Computed values

When monoclinic Nb₂Re₂S₇Te [Pm] (+1.5% strain along [010], no Poisson relaxation) is calculated with rVV10, the E_strained − E_unstrained is 2.474 meV/atom and the σ_uniaxial (tensile > 0) is 2.596 GPa.